First-principles data

[r2SCAN meta-GGA] CaAgAs in P4/nmm: DOS effective mass m_d* of the conduction band = 0.064 mₑ, effective density of states in the conduction band at room temperature = 4.1e+17 cm⁻³, energy difference between the first and second conduction bands = 0.59 eV, effective mass of holes = 0.25 mₑ, valence band DOS mass = 0.52 mₑ, N_v at room temperature = 9.3e+18 cm⁻³
[r2SCAN meta-GGA] RbInP2O7 in P21/c: DOS effective mass m_d* of the conduction band = 0.52 mₑ, effective density of states in the conduction band at room temperature = 9.3e+18 cm⁻³, energy difference between the first and second conduction bands = 1.09 eV, effective mass of holes = 5.7 mₑ, valence band DOS mass = 5.6 mₑ, N_v at room temperature = 3.3e+20 cm⁻³
[r2SCAN+rVV10] Tc2O5F4 in P21/c: DOS effective mass m_d* of the conduction band = 14 mₑ, effective density of states in the conduction band at room temperature = 1.3e+21 cm⁻³, energy difference between the first and second conduction bands = 0.00 eV, valence band DOS mass = 22 mₑ, N_v at room temperature = 2.5e+21 cm⁻³, E(VB) − E(VB−1) = 0.00 eV
[r2SCAN+rVV10] C14H17IO3 in P-1: DOS effective mass m_d* of the conduction band = 10 mₑ, effective density of states in the conduction band at room temperature = 8.1e+20 cm⁻³, energy difference between the first and second conduction bands = 0.00 eV, effective mass of holes = 15 mₑ, valence band DOS mass = 11 mₑ, N_v at room temperature = 9.2e+20 cm⁻³
[r2SCAN+rVV10] NaZn2GaSe4 in I-42m: DOS effective mass m_d* of the conduction band = 0.16 mₑ, effective density of states in the conduction band at room temperature = 1.6e+18 cm⁻³, energy difference between the first and second conduction bands = 1.42 eV, effective mass of holes = 0.82 mₑ, valence band DOS mass = 0.93 mₑ, N_v at room temperature = 2.2e+19 cm⁻³
[r2SCAN+rVV10] C9H9FN2O in P-1: DOS effective mass m_d* of the conduction band = 5.4 mₑ, effective density of states in the conduction band at room temperature = 3.2e+20 cm⁻³, energy difference between the first and second conduction bands = 0.26 eV, effective mass of holes = 7.4 mₑ, valence band DOS mass = 9.6 mₑ, N_v at room temperature = 7.4e+20 cm⁻³
[r2SCAN+U] Li2NiGaO4 in P2/m: DOS effective mass m_d* of the conduction band = 3.5 mₑ, effective density of states in the conduction band at room temperature = 1.6e+20 cm⁻³, opposite-spin CB edge relative to the overall CB minimum = 1.70 eV, effective mass of holes = 1.3 mₑ, valence band DOS mass = 1.2 mₑ, N_v at room temperature = 3.1e+19 cm⁻³
[r2SCAN+rVV10] C2H3CuO2 in P21/m: DOS effective mass m_d* of the conduction band = 1.2 mₑ, effective density of states in the conduction band at room temperature = 3.2e+19 cm⁻³, energy difference between the first and second conduction bands = 0.69 eV, effective mass of holes = 4.8 mₑ, valence band DOS mass = 16 mₑ, N_v at room temperature = 1.6e+21 cm⁻³
[r2SCAN meta-GGA] Y2Ag2NpS6 in C2/m: DOS effective mass m_d* of the conduction band = 6.4 mₑ, effective density of states in the conduction band at room temperature = 4.1e+20 cm⁻³, energy offset of the next same-spin conduction band = 0.00 eV, effective mass of holes = 2.0 mₑ, valence band DOS mass = 2.5 mₑ, N_v at room temperature = 1e+20 cm⁻³
[r2SCAN+U] Mg6NiMnO8 in P4/mmm: DOS effective mass m_d* of the conduction band = 4.5 mₑ, effective density of states in the conduction band at room temperature = 2.4e+20 cm⁻³, energy offset of the next same-spin conduction band = 0.28 eV, effective mass of holes = 2.7 mₑ, valence band DOS mass = 6.1 mₑ, N_v at room temperature = 3.8e+20 cm⁻³
[r2SCAN meta-GGA] BaSm2PdO5 in P4/mbm: DOS effective mass m_d* of the conduction band = 8.9 mₑ, effective density of states in the conduction band at room temperature = 6.6e+20 cm⁻³, energy difference between the first and second conduction bands = 0.00 eV, effective mass of holes = 3.7 mₑ, valence band DOS mass = 9.1 mₑ, N_v at room temperature = 6.9e+20 cm⁻³
[r2SCAN meta-GGA] Mg2ZnSb2 in P3m1: DOS effective mass m_d* of the conduction band = 0.64 mₑ, effective density of states in the conduction band at room temperature = 1.3e+19 cm⁻³, energy difference between the first and second conduction bands = 1.50 eV, effective mass of holes = 0.70 mₑ, valence band DOS mass = 1.9 mₑ, N_v at room temperature = 6.5e+19 cm⁻³
[r2SCAN meta-GGA] CdZn2S3 in Cc: DOS effective mass m_d* of the conduction band = 0.19 mₑ, effective density of states in the conduction band at room temperature = 2e+18 cm⁻³, energy difference between the first and second conduction bands = 1.33 eV, effective mass of holes = 0.86 mₑ, valence band DOS mass = 2.0 mₑ, N_v at room temperature = 7e+19 cm⁻³
[r2SCAN+U] Fe23O25 in P-1: DOS effective mass m_d* of the conduction band = 21 mₑ, effective density of states in the conduction band at room temperature = 2.4e+21 cm⁻³, energy offset of the next same-spin conduction band = 0.05 eV, opposite-spin CB edge relative to the overall CB minimum = 0.01 eV, effective mass of holes = 50 mₑ, valence band DOS mass = 9.9 mₑ
[r2SCAN meta-GGA] GdTa3O9 in P21/m: DOS effective mass m_d* of the conduction band = 1.3 mₑ, effective density of states in the conduction band at room temperature = 3.5e+19 cm⁻³, energy offset of the next same-spin conduction band = 0.14 eV, effective mass of holes = 3.3 mₑ, valence band DOS mass = 10 mₑ, N_v at room temperature = 8e+20 cm⁻³
[r2SCAN+rVV10] InGa2PaBr8 in P2/m: DOS effective mass m_d* of the conduction band = 27 mₑ, effective density of states in the conduction band at room temperature = 3.5e+21 cm⁻³, energy difference between the first and second conduction bands = 0.17 eV, effective mass of holes = 1.9 mₑ, effective hole mass in the layer plane = 1.9 mₑ, valence band DOS mass = 2.2 mₑ